| Compound | Symmetry | System | Method | Remark | Formation energy from the elements [eV atom⁻¹] |
|---|---|---|---|---|---|
| AlVC2 | No. 160 | - | LDA | doubtful: it includes the strain energy of another functional's geometry | 0.19 |
| WGeSi | No. 123 | - | PBEsol | - | -0.21 |
| CeNiAs | No. 194 | - | SevenNet-0 (machine-learned potential) | - | -1.06 |
| InAl3AsPSb2 | Cm | - | SevenNet-l3i5 (machine-learned potential) | - | -0.28 |
| TaWS4 | No. 8 | - | LDA | - | -1.22 |
| Ta4Nb3MoC6 | No. 6 | - | PET-OMat-S (machine-learned potential) | - | -0.53 |
| Sn2SSe | No. 11 | - | LAK | doubtful: it includes the strain energy of another functional's geometry | -0.41 |
| NbW3S4Se4 | No. 8 | - | rev-vdW-DF2 | - | -0.83 |
| PTeAsSe2 | No. 8 | two-dimensional structure, 1 monolayer | PET-OMat-S+D3(BJ) (machine-learned potential) | - | 0.09 |
| GeSn3Si2N8 | No. 6 | - | PW91 | doubtful: it includes the strain energy of another functional's geometry | -0.11 |
| Mg2CdZnO4 | R3m | - | PBE+D3(BJ) | doubtful: it includes the strain energy of another functional's geometry | -2.05 |
| LiBe2PbGe | No. 129 | - | PBEsol | doubtful: it includes the strain energy of another functional's geometry | 0.19 |